Computed values

CoNi7 in Fm-3m, #225 ((001) biaxial strain, ε = -1%) was studied in MACE-MPA-0 (machine-learned potential), where its strain energy E_s equals 1.948 meV/atom and its mean in-plane normal stress in the tension-positive convention equals -2.931 GPa.
Within Stillinger-Weber (force field), ordered Cd0.25Hg0.75S0.25Te0.75 in Amm2, #38 ((001) biaxial strain, ε = +1%) is found to have a strain energy E_s of 1.149 meV/atom and a mean in-plane normal stress in the tension-positive convention of 0.577 GPa.
KGaGeO4 in I-4, #82 (uniaxially strained by -3% along [110]) was studied in CHGNet 0.3.0 (machine-learned potential), where its strain energy E_s equals 2.100 meV/atom and its uniaxial stress (tension positive) equals -1.242 GPa.
Within PET-OMat-S+D3(BJ) (machine-learned potential), YAuOS in Cmme, #67 (ε_biax = +2% in the (001) plane, all other strains zero) is found to have a strain energy E_s of 9.484 meV/atom and a mean in-plane normal stress in the tension-positive convention of 4.205 GPa.
Within PET-OMat-S (machine-learned potential), Cu8Ga in I4/mmm, #139 (uniaxially strained by +2% along [001]) is found to have a strain energy E_s of 1.082 meV/atom and a uniaxial stress (tension positive) of 1.469 GPa.
Within PET-OMat-S (machine-learned potential), LaCoIn5 in P4/mmm, #123 (under +0.75% shear between [100] and [001]) is found to have a strain energy E_s of 0.138 meV/atom and a σ_shear of 0.248 GPa.
Nb3CoNi2Si3 in P3m1, #156 ((0001) biaxial strain, ε = +1%) was studied in DFT (r2SCAN), where its strain energy E_s equals 2.340 meV/atom and its mean in-plane normal stress in the tension-positive convention equals 2.670 GPa.
Hf6PtSn in P-3, #147 ((0001) biaxial strain, ε = +3%) was studied in PET-OMat-S (machine-learned potential), where its strain energy E_s equals 21.11 meV/atom and its mean in-plane normal stress in the tension-positive convention equals 5.244 GPa.
Within DFT (r2SCAN), PdCu8 in I4/mmm, #139 (uniaxially strained by -1.2% along [001]) is found to have a strain energy E_s of 0.280 meV/atom and a uniaxial stress (tension positive) of -0.657 GPa.
CaAl2As2 in R-3m, #166 (under +1.8% shear between [1-100] and [11-20]) was studied in r2SCAN-L, where its strain energy E_s equals 1.451 meV/atom and its σ_shear equals 0.889 GPa.
Within MACE-MPA-0 (machine-learned potential), Sc2Cu6Ge in C2/m (-1.5% uniaxial strain along [100]) is found to have a strain energy E_s of 1.340 meV/atom and a uniaxial stress (tension positive) of -1.966 GPa.
Within r2SCAN+D3(BJ), ZrTiTe4 in P2/m (-1% uniaxial strain along [001]) is found to have a strain energy E_s of 0.754 meV/atom and a uniaxial stress (tension positive) of -0.796 GPa.
RaCrS2 in P4/nmm, #129 (ε_biax = +4.5% in the (001) plane, all other strains zero) was studied in DFT (PBEsol), where its strain energy E_s equals 43.89 meV/atom and its mean in-plane normal stress in the tension-positive convention equals 5.901 GPa.
W2MnPtNi2 in P4mm, #99 ((100) biaxial strain, ε = -1.6%) was studied in PET-OMat-S (machine-learned potential), where its strain energy E_s equals 9.806 meV/atom and its mean in-plane normal stress in the tension-positive convention equals -7.440 GPa.
Within DFT (LDA), MnFe4Al3 in P4/mmm (+1% uniaxial strain along [001]) (remark: doubtful) is found to have a strain energy E_s of 0.845 meV/atom and a uniaxial stress (tension positive) of 2.258 GPa.
Within EAM (force field), W5Mo in C2/m, #12 (ε_biax = +3.6% in the (100) plane, all other strains zero) is found to have a strain energy E_s of 81.53 meV/atom and a mean in-plane normal stress in the tension-positive convention of 20.86 GPa.